DFT results

| Formula | Case | Theory | Remark | BE(Rh 3d5/2) relative to the Fermi edge with single-line experimental calibration [eV] | ΔE_B(Rh 3d5/2) relative to the substrate line [eV] |
|---|---|---|---|---|---|
| uncovered (111) face of rhodium | surface Rh atom (bonded to 9 Rh, and to O of the adsorbate; 0.1 Å above the adsorbate-free surface's top heavy atom; one of 3 alike) beside the adsorbed product of the step OH* → O* + H* (earlier: OH is adsorbed alone), coverage 1.01 per nm² | PBEsol ΔSCF on r2SCAN+rVV10 geometries | the product may have lower forms | 307.10 | -0.12 |